1. WMo3S8 in Pmm2: DFT (LDA) (remark: doubtful: it includes the strain energy of another functional's geometry) ΔE_f -1.08 eV/atom
2. Al2TaSbO8 in Cm: r2SCAN+rVV10 (remark: doubtful: it includes the strain energy of another functional's geometry) ΔE_f -2.74 eV/atom
3. AgCuIn in Cm: rev-vdW-DF2 (remark: doubtful: it includes the strain energy of another functional's geometry) ΔE_f 0.04 eV/atom
4. ZnHgSeTe in R3m: DFT (LDA) ΔE_f -0.29 eV/atom
5. PbMnF4 in I4_1/a: PBE+U ΔE_f -2.80 eV/atom
6. InScN2 in Cm: DFT-PBEsol ΔE_f -0.87 eV/atom
7. SnGeO2 in R-3m: DFT-PBE ΔE_f -0.70 eV/atom
8. FeCoPtNi in P2/m: SevenNet-0 (machine-learned potential) ΔE_f -0.04 eV/atom
9. PbIn4Te7 in P-3m1: MACE-MPA-0 (machine-learned potential) (remark: doubtful: it includes the strain energy of another functional's geometry) ΔE_f -0.28 eV/atom
10. Ru2Co3Ag5 in P-6m2: DFT-PBE ΔE_f 0.20 eV/atom
11. Hf2Zr3VN6 in P3m1: DFT (LDA) (remark: doubtful: it includes the strain energy of another functional's geometry) ΔE_f -1.94 eV/atom
12. Pt2NiAg2Cu7 in Pmm2: MACE-MPA-0 (machine-learned potential) ΔE_f -0.02 eV/atom
13. ScVNb2O8 in C222: DFT-PBEsol ΔE_f -2.85 eV/atom
14. Hf2GeSn in P3m1: DFT-PBE ΔE_f 0.41 eV/atom
15. HfTi3O8 in C222: SevenNet-l3i5 (machine-learned potential) ΔE_f -3.16 eV/atom
16. Ni2Ta2O7 in Ima2: PBE+U ΔE_f -2.44 eV/atom
17. In2SbBr in P-6m2: rev-vdW-DF2 ΔE_f -0.20 eV/atom
18. Sc2InGaS6 in R3: vdW-DF-cx ΔE_f -1.48 eV/atom
19. HfZrGe2O8 in Cmm2: MACE-MPA-0+D3(BJ) (machine-learned potential) ΔE_f -2.69 eV/atom
20. Y4Ga3AlN8 in P-4: PET-MAD-S 1.6 (machine-learned potential) ΔE_f -1.21 eV/atom
21. NiP2 in Pnnm: AM05 (remark: doubtful: it includes the strain energy of another functional's geometry) ΔE_f -0.46 eV/atom; vs observed: NiP2 (C2/c): formation enthalpy = -0.447 eV/atom (298 K)
22. ZnAl6SiN8 in Pm: PBE+D3 (remark: doubtful: it includes the strain energy of another functional's geometry) ΔE_f -1.48 eV/atom
23. FeTaO4 in Cmmm: DFT-PBEsol (remark: not the ground state) ΔE_f -2.12 eV/atom
24. La2ScAlO6 in P4/mmm: DFT-PBE (remark: doubtful: it includes the strain energy of another functional's geometry) ΔE_f -3.25 eV/atom